formula	space group	system	method	remark	result
ordered Hf0.5Ti0.5Se2	-	Cl-for-Se substitution (next to 2 Hf and 1 Ti) in a sheet, 6.25% Cl	DFT (PBE)	-	separation of the outermost nuclei along the surface normal 3.243 angstrom; average distance from the impurity site to the 3 nearest atoms 2.681 angstrom; change in the in-plane area per atom -0.008 %
Pb	-	slab cut parallel to the (0001) plane, about 15 Å thick, with Sn for the outermost Pb	DFT (PBE)	doubtful	separation of the outermost nuclei along the surface normal 11.38 angstrom
ordered GaTe0.5Se0.5	-	neutral Se on the Te site in a sheet, 36-atom cell	DFT (PBEsol)	-	separation of the outermost nuclei along the surface normal 4.953 angstrom; mean outward relaxation of the nearest neighbours around the defect -0.054 angstrom; maximum host-atom displacement 0.070 angstrom
Bi2Te3	-	Zn-for-Bi substitution in a sheet, 12.5% Zn	r2SCAN meta-GGA	-	separation of the outermost nuclei along the surface normal 7.622 angstrom; average distance from the impurity site to the 6 nearest atoms 3.327 angstrom; change in the in-plane area per atom -2.028 %
W2MoS3Se3	-	P-for-Se substitution (site 3 of 3) in a sheet, 11.1% P	DFT (PBEsol)	-	separation of the outermost nuclei along the surface normal 3.474 angstrom; average distance from the impurity site to the 3 nearest atoms 2.408 angstrom; change in the in-plane area per atom -0.052 %
Cd2SbPS6	-	neutral Cd vacancy in a sheet, 30-atom cell	DFT (PBEsol)	-	separation of the outermost nuclei along the surface normal 3.693 angstrom; mean outward relaxation of the nearest neighbours around the defect 0.102 angstrom; maximum host-atom displacement 0.237 angstrom
H2NiO2	P-3m1	sheet, 1 layer	r2SCAN+rVV10	-	separation of the outermost nuclei along the surface normal 3.948 angstrom; cell length a 3.091 angstrom
MoSSe	-	As-for-S substitution in a sheet, 8.33% As	DFT (PBEsol)	-	separation of the outermost nuclei along the surface normal 3.478 angstrom; average distance from the impurity site to the 3 nearest atoms 2.567 angstrom; change in the in-plane area per atom 0.067 %
orthorhombic SiMoN2H4	Amm2, No. 38	two-dimensional crystal, 2 layers	rev-vdW-DF2	-	separation of the outermost nuclei along the surface normal 7.827 angstrom; average interlayer spacing 4.591 angstrom
HfZr2S6	-	neutral S vacancy (next to 1 Hf and 2 Zr) in a sheet, 27-atom cell	DFT (PBEsol)	-	separation of the outermost nuclei along the surface normal 3.116 angstrom; mean outward relaxation of the nearest neighbours around the defect 0.321 angstrom; maximum host-atom displacement 0.327 angstrom
hexagonal BAs	P6_3/mmc, No. 194	two-dimensional crystal, 4 layers	rev-vdW-DF2	doubtful	separation of the outermost nuclei along the surface normal 11.03 angstrom
WS2	-	vanadium-for-W substitution in a sheet, 8.33% V	DFT (PBEsol)	-	separation of the outermost nuclei along the surface normal 3.129 angstrom; average distance from the impurity site to the 6 nearest atoms 2.345 angstrom; change in the in-plane area per atom 0.154 %
BiSbSe2Te	-	neutral Bi on the Sb site in a sheet, 20-atom cell	DFT-LDA	-	separation of the outermost nuclei along the surface normal 7.256 angstrom; mean outward relaxation of the nearest neighbours around the defect 0.064 angstrom; maximum host-atom displacement 0.095 angstrom
GeAsSe	-	neutral Se on the Ge site (site 1 of 2) in a sheet, 24-atom cell	DFT (PBE)	-	separation of the outermost nuclei along the surface normal 3.804 angstrom; mean outward relaxation of the nearest neighbours around the defect 0.008 angstrom; maximum host-atom displacement 0.648 angstrom
ZrPI	-	Te-for-I substitution in a sheet, 25% Te	r2SCAN meta-GGA	-	separation of the outermost nuclei along the surface normal 3.310 angstrom; average distance from the impurity site to the 3 nearest atoms 2.987 angstrom; change in the in-plane area per atom -2.590 %
SiGeS2Se2	-	Sb-for-Ge substitution in a sheet, 25% Sb	DFT (PBEsol)	-	separation of the outermost nuclei along the surface normal 2.911 angstrom; average distance from the impurity site to the 6 nearest atoms 2.611 angstrom; change in the in-plane area per atom 2.507 %
TaS2	-	neutral S vacancy in a sheet, 36-atom cell	DFT (PBEsol)	-	separation of the outermost nuclei along the surface normal 3.184 angstrom; mean outward relaxation of the nearest neighbours around the defect 0.265 angstrom; maximum host-atom displacement 0.627 angstrom
Li2ReCl6	-	neutral Li vacancy in a sheet, 36-atom cell	DFT (PBE)	-	separation of the outermost nuclei along the surface normal 2.741 angstrom; mean outward relaxation of the nearest neighbours around the defect 0.051 angstrom; maximum host-atom displacement 0.062 angstrom
trigonal CaH2O2	P-3m1, No. 164	two-dimensional crystal, 2 layers	r2SCAN+D3(BJ)	-	separation of the outermost nuclei along the surface normal 9.003 angstrom; average interlayer spacing 4.782 angstrom
Sb2STe2	-	neutral S vacancy in a sheet, 35-atom cell	DFT (PBEsol)	-	separation of the outermost nuclei along the surface normal 7.078 angstrom; mean outward relaxation of the nearest neighbours around the defect -0.006 angstrom; maximum host-atom displacement 0.090 angstrom
ordered Hf0.4Zr0.6S2	-	As-for-S substitution (site 1 of 5) in a sheet, 5% As	r2SCAN meta-GGA	-	separation of the outermost nuclei along the surface normal 3.146 angstrom; average distance from the impurity site to the 3 nearest atoms 2.710 angstrom; change in the in-plane area per atom -0.414 %
IrO2	-	neutral O vacancy in a sheet, 36-atom cell	r2SCAN meta-GGA	-	separation of the outermost nuclei along the surface normal 1.906 angstrom; mean outward relaxation of the nearest neighbours around the defect -0.169 angstrom; maximum host-atom displacement 0.181 angstrom
Na2HCl	-	slab cut parallel to the (11-20) plane, about 7 Å thick ({110} on the underlying cubic axes), with Br for the outermost Cl	DFT (PBEsol)	-	separation of the outermost nuclei along the surface normal 6.611 angstrom; separation between a replacement atom and the closest atom in the rest of the thin film 2.922 angstrom
HfTaSe4	-	Cl substituting for Se (next to 1 Hf and 2 Ta) in a sheet, under -3% of biaxial strain in its plane, 6.25% Cl	DFT (PBE)	-	separation of the outermost nuclei along the surface normal 3.456 angstrom; average distance from the impurity site to the 3 nearest atoms 2.667 angstrom; change in the in-plane area per atom 0.000 %